First-principles data

Compound  Space group  System  expt.  Theory  Remark  Result
Cs2Cd2SSe2  C2/m  (100) plane strained biaxially by +2%, remaining dimensions unchanged  -  SevenNet-0+D3(BJ) (machine-learned potential)  -  energy relative to the unstrained cell 3.662 meV/atom; mean in-plane stress, positive in tension 0.829 GPa
AgCu2PS4  Pmn21  +0.8% uniaxial strain along [010]  -  GGA-PBEsol  doubtful  static dielectric constant 10.9
K2HgCl4  C2/m  -  -  SOGGA  doubtful: it includes the strain energy of another functional's geometry  formation energy -1.38 eV per atom
ScPdAg4  F-43m  -  -  r²SCAN+SOC  -  density of states within about 0.2 eV of the Fermi level 0.688 states/eV per atom
SrCu3O4  Cmmm  -  -  PBEsol+DMFT  -  largest lasting moment of a d shell in the paramagnet 0.471 μB; largest instantaneous moment of a d shell 0.910 μB; mass enhancement of the quasiparticles 3.434
PtNi7  Fm-3m  -  -  PET-OMat-S (machine-learned potential)  -  volume 11.5 Å³ per atom
Ga6Se5S  P3m1  -  -  rVV10  -  electron effective mass 0.08 electron masses
CaF2-type cobalt disilicide  -  uniaxial strain ∥ [111]: -1%  -  r²SCAN  -  resistivity times mean free path, ρλ (in the basal plane) 9.431 10⁻¹⁶ Ω m²; resistivity times mean free path, ρλ (along c) 9.268 10⁻¹⁶ Ω m²; energy relative to the unstrained cell 1.082 meV/atom; uniaxial stress, positive in tension -2.862 GPa
DyAlO3  R-3c  -  DyAlO3 (Pnma): ordered moment = 8.2 μB (for Dy, 1.5 K)  TASK  -  largest spin moment on one atom 4.776 μB
RbNa2H3  Immm  uniaxial strain ∥ [001]: -0.75%  -  HSE  -  longest distance from Na to its first shell of neighbours 2.392 Å; mean transverse strain 0.159 %
SrMgPtGe2  I-4m2  -  -  GGA-PBEsol  -  density of states within about 0.2 eV of the Fermi level 0.333 states/eV per atom; shear modulus (Hill average) 46.10 GPa; Young's modulus (Hill average) 115.8 GPa; elastic constant C11 131.8 GPa; elastic constant C12 39.30 GPa; elastic constant C13 56.08 GPa
InP  P63/mmc  at 2 GPa  InP (sphalerite, F-43m) at ambient pressure: band gap = 1.35 eV (at Γ)  optB88-vdW  -  theoretical band gap 0.00 eV